Task: estimate the r²SCAN+rVV10 result for the reaction SiMe3(NMe2) → SiMe3* + NMe2* (dissociative adsorption) on bare InAs(110) surface (periodic surface cell, 1.57 nm²).
Answer: QTAIM (Bader) charge of the reacting In atom at the transition state 0.95 e, QTAIM (Bader) charge of the reacting As atom at the transition state -0.88 e, QTAIM (Bader) charge of the reacting Si atom at the transition state 2.68 e and QTAIM (Bader) charge of the reacting N atom at the transition state -1.25 e

Q: What does r²SCAN+rVV10 give for the reaction Zn(C2H5)2(g) → ZnC2H5* + C2H5* (dissociative adsorption; ZnC2H5 goes to the P atom and C2H5 to the In atom) at two bonded surface atoms (bare In and bare P) on clean (111)A surface of InP with 2×2 reconstruction (periodic surface cell, 1.80 nm²)?
A: The QTAIM (Bader) charge of the reacting In atom at the transition state is 0.93 e, the QTAIM (Bader) charge of the reacting P atom at the transition state is -0.87 e, the QTAIM (Bader) charge of the reacting Zn atom at the transition state is 0.80 e and the QTAIM (Bader) charge of the reacting C atom at the transition state is -0.34 e.